First-principles data

With r²SCAN+DMFT at 600 K with a fixed double counting, we obtain for the Fe-Ga compound FeGa (P4/mmm) (double counting: fixed, kelvin: 600) a relative DMFT spectral weight of the magnetic ions at the poorer gap edge (taken as 0 for no gap or a gap set by a wide band) of 0.00 %. Calculations on LaAgRuO4 (lanthanum silver ruthenium oxide) (Pmc21) with r²SCAN+U yield an E_form of -1.85 eV/atom. With DFT (r2SCAN), we obtain for cubic antiperovskite Li3OBr a crystallographic density Dx of 3.14 g/cm³ and a cohesion energy of 3.63 eV/atom. Calculations on BiCuTiO4 (bismuth copper titanium oxide) (P3) with r²SCAN+rVV10 yield a crystallographic density Dx of 7.11 g/cm³, an E_hull (compound itself excluded from the hull) of 86 meV/atom and a cohesion energy of 5.28 eV/atom. With r²SCAN+U, we obtain for MoOF (Pmn21) a bulk modulus K of 152 GPa. With r²SCAN+rVV10, we obtain for VPdCuP2 (vanadium palladium copper phosphide) (Pmn21) (remark: the magnetic order is undecided) a largest site-resolved magnetic moment of 0.39 μB, a magnetization of 0.00 T, an unsigned degree of spin polarisation at EF of 0.00 % and a ferromagnetic stabilization energy relative to the lowest competing magnetic order of -1 meV per magnetic atom. With DFT (r2SCAN), we obtain for LiNiN (lithium nickel nitride) (Pmc21) a largest site-resolved magnetic moment of 0.83 μB, a magnetization of 0.00 T and a ferromagnetic stabilization energy relative to the lowest competing magnetic order of -93 meV per magnetic atom. With r²SCAN+U, we obtain for Cu4VO4 (copper vanadium oxide) (C2/m) a crystallographic density Dx of 5.63 g/cm³, an E_hull (compound itself excluded from the hull) of 134 meV/atom and a total density of states (TDOS) at EF of 0.21 per eV per atom. Calculations on MgMnV(PO4)2F2 (P-1) with r²SCAN+U yield a modulus of rigidity (G) of 60 GPa and an E of 152 GPa. Calculations on NaReSiO6 (R-3) with DFT (r2SCAN) yield an E_form of -2.21 eV/atom. Calculations on the Au-Zn-Bi compound AuZn2Bi (Cm) (spin-restricted) with r²SCAN+rVV10 yield an E_form of -0.12 eV/atom. Calculations on C16H2O6N16Se18S2 (P-1) with r²SCAN+D4 yield a crystallographic density Dx of 3.10 g/cm³ and an E_hull (compound itself excluded from the hull) of 433 meV/atom.